Calculated properties

formula  space group  case  theory  result
ZrAlC2  P4/mmm  -  HISS+SOC  density of states within about 0.2 eV of the Fermi level 0.509 states/eV per atom; mean Fermi velocity 4.925 10⁵ m/s
Mo5 Nb2 Ta1  I4/mmm  in the TaW2Mo5 lattice  DFT-HSE06  density of states within about 0.2 eV of the Fermi level 0.382 states/eV per atom